When ZnTe (110) (F-43m) with a Bi2Sn2O7 (110) (Fd-3m) overlayer is calculated with r2SCAN+rVV10 with HSE06 band edges, the valence-band edge of Bi2Sn2O7 above that of ZnTe is -1.90 eV.

We ran r2SCAN+rVV10 with HSE06 band edges on NdOBr (001) (P4/nmm) with a Cu2HgGeS4 (001) (I-42m) overlayer (remark: 4f levels left out) and found that its valence-band edge of Cu2HgGeS4 above that of NdOBr is 2.33 eV and its conduction-band edge of Cu2HgGeS4 above that of NdOBr is -2.08 eV.

We ran DFT-r2SCAN on Ir3Ca on amorphous ZrO2 (remark: a learned potential made the glass; this method failed a lab check: effective work function on HfO₂) and found that its EWF is 3.841 eV.

We ran r2SCAN+rVV10 on NiAl(110) on LaScO3(001) (orthorhombic perovskite structure) and found that its equilibrium interface separation deq is 1.98 Å.

We ran r2SCAN+rVV10 on the ZnSe (111)A (F-43m)/Ca2Si (001) (Pnma) interface and found that its interface separation energy is 1.29 J/m2, its shortest interatomic distance across the interface is 2.37 Å and its interface dipole is 1.35 eV.

When the Sb (0001) (R-3m)/Fe2O3 (0001) (R-3c) interface is calculated with r2SCAN+rVV10, the shortest interatomic distance across the interface is 2.67 Å and the interface dipole is 0.18 eV.

When Tl(0001) on Sn-ended SrSnO3(010) (orthorhombic perovskite structure) is calculated with r2SCAN+rVV10 (remark: this method failed a lab check: a work of adhesion's change between two substrates), the work of interfacial separation per unit area is 0.99 J/m2, the work of adhesion (lesser of the work of separation and twice the metal surface energy) is 0.94 J/m2 and the wetting angle is 0 °.

We ran r2SCAN+rVV10 with HSE06 band edges on the IrO2 (100) (P4_2/mnm)/RbLaSe2 (10-14) (R-3m) interface (remark: this method failed a lab check: a barrier's change between two metals on one substrate) and found that its Schottky barrier to the conduction band is 1.43 eV and its Schottky barrier to the valence band is 1.44 eV.